Within rev-vdW-DF2, the band of the Ge-Cl stretch of Cl bonded to Ge (one mode per cell) at the reacting site before the step Cl* + H* → HCl(g) (at the two atoms of one dimer (Ge-Cl and Ge-H)) on Si(001)-2×1 without spectator adsorbates (2.4 nm² cell) (remark: not checked against measurements) is found to have an infrared band strength per cell for out-of-plane polarisation of 15 km/mol.